Simulation summary

Formula	Symmetry	Functional	Result
Cu₂Au₃	No. 12	r2SCAN	plasma frequency 7.97 eV; rms Fermi velocity 11.6 ×10⁵ m/s; resistivity times mean free path 9.14 ×10⁻¹⁶ Ω m²; lowest plasma frequency 7.57 eV; highest plasma frequency 8.41 eV; resistivity times mean free path along best axis 8.18 ×10⁻¹⁶ Ω m²
KMnF₄ (potassium tetrafluoromanganate(III))	No. 14	r2SCAN+U	energy above hull 0.0 meV/atom; density 3.31 g/cm³
Ta4NbMo3	Pmmm	r2SCAN	interband ε2 (3 eV) 19; interband ε2 (5 eV) 18
ScZnAl₂	No. 63	r2SCAN	unscreened plasma energy of free electrons 4.82 eV; lowest plasmon 14.90 eV; plasmonic quality −ε1/ε2 at 633 nm 0.07; sunlight absorbed by an opaque piece 39 %; daylight through a 10 nm film 19 %; width of hyperbolic range 0.00 eV
Cu₆Al	No. 148	r2SCAN	colour CIELAB (L*) 86; colour CIELAB (a*) 4; colour CIELAB (b*) 13; colour CIELAB (C*) 13
Rb₂AuCdO	No. 11	r2SCAN+rVV10	wavelength (dip in reflectance) 480 nm; reflectance (dip in reflectance) 23 %
K₃VBr₆	No. 167	r2SCAN+U+rVV10	volume 31.9 Å³ per atom
CeHgF₆	No. 225	r2SCAN	distance to the next conduction band 0.25 eV; hole mass 1.6 m_e; hole density of states mass 13 m_e; effective density of valence states at 300 K 1.2e+21 per cm³; distance to the next valence band 0.00 eV
La₅AuIn₂	No. 55	r2SCAN	interband ε2 (0.5 eV) 63; interband ε2 (0.75 eV) 54; interband ε2 (1 eV) 41; interband ε2 (1.25 eV) 34; interband ε2 (1.5 eV) 29; interband ε2 (2 eV) 18
C₁₆H₁₆CoN₂O₄	No. 2	r2SCAN+rVV10	bulk modulus 22 GPa
EuPaP₂	No. 166	r2SCAN	resistivity times mean free path along worst axis 35.3 ×10⁻¹⁶ Ω m²
MoPt6Ga	P4/mmm	r2SCAN	mean Bader basin volume (Mo) 12.1 Å³; mean Bader basin volume (Pt) 16.4 Å³; mean Bader basin volume (Ga) 10.8 Å³